Computed values

We ran RPBE//rev-vdW-DF2 on Ru(PF₂)(PF₃)₂* → Ru(PF₃)₂* + PF₂* on Ru(0001) and found that its activation barrier from the adsorbed reactant is 0.79 eV.

When the reaction Al(C2H5)2(dmap)* → Al(C2H5)2* + dmap* on Al/Ni-terminated NiAl(110) (dmap: 1-dimethylamino-2-propoxide) is calculated with r²SCAN+rVV10//rev-vdW-DF2 (remark: the same calculation in rev-vdW-DF2 missed its lab check), the activation barrier from the adsorbed reactant is 0.90 eV and the energy of the transition state relative to the gas-phase reactant is -0.96 eV.

We ran RPBE//rev-vdW-DF2 on the reaction Zn(C2H5)(acac)* → Zn(acac)* + C2H5* on Ir(111) (acac: acetylacetonate) (remark: the top lies below the separated reactants or products) and found that its activation barrier from the adsorbed reactant is -0.14 eV and its energy of the transition state relative to the gas-phase reactant is -0.19 eV.

We ran rev-vdW-DF2 on the decomposition of surface-bound CH₂C(O)CHCHCH to surface-bound CH₂C(O)CHCCH and hydrogen adatom on Mo(110) (remark: this method missed its lab check) and found that its activation barrier from the adsorbed reactant is 0.59 eV.

When the reaction Al(hfac)(CH3)* → Al(CH3)* + hfac* on Rh(211) (hfac: hexafluoroacetylacetonate) is calculated with optB88-vdW//rev-vdW-DF2 (remark: the same calculation in rev-vdW-DF2 missed its lab check), the activation barrier from the adsorbed reactant is 1.18 eV.

When the reaction TiCp(NH)Cl3* → TiCpCl3* + NH* on N/Ti-terminated TiN(100) is calculated with RPBE//rev-vdW-DF2, the activation barrier from the adsorbed reactant is 1.71 eV.

We ran rev-vdW-DF2 on the reaction CH2OH* → CH2* + OH* on Al-terminated Al3Ti(110) (remark: this method missed its lab check) and found that its activation barrier from the adsorbed reactant is 0.57 eV.

When the reaction Mo((CH3)3CNH)(NH2)* → Mo((CH3)3CNH)(NH)* + H* on Mo/N-terminated β-Mo2N(001) is calculated with r²SCAN+rVV10//rev-vdW-DF2 (remark: the same calculation in rev-vdW-DF2 missed its lab check; the program warned about an electronic state), the activation barrier from the adsorbed reactant is 1.24 eV.